First-principles data

compound  symmetry  method  electron band mass [m_0]
K2Cu3Br5  C2/m  GGA-PBEsol  0.29